Calculated properties

Task: estimate the r2SCAN meta-GGA result for Sc8Zn in I4/mmm.
Answer: net spin moment 0.32 μB per atom

Q: What does r2SCAN+U+rVV10 give for trigonal I6 Mn1 Na1 Tl1 in No. 149?
A: The net spin moment is 0.00 μB per atom.

Task: estimate the r2SCAN meta-GGA result for monoclinic Ag2 F5 H2 in No. 12.
Answer: net spin moment 0.00 μB per atom

Task: estimate the r2SCAN meta-GGA result for orthorhombic Ag1 Cs1 F4 Rb1 in No. 63.
Answer: net spin moment 0.14 μB per atom